DFT results

Q: What does ωB97M-V/SMD//B3LYP-D4 with no outer waters give for the aqueous [Sn(C2H8NO)2(OH)2]²⁺ ion (distorted seesaw, singlet, ligand bound by 2 alcohol OH, protonated at amine N ×2 and coordinated alcohol O ×2; ligand, in any protonation state: ethanolamine)?
A: The lowest Wiberg bond order from Sn to the ligand's alcohol OH is 0.19, the highest Wiberg bond order from Sn to the ligand's alcohol OH is 0.20 and the WBI(Sn–OH) is 0.58.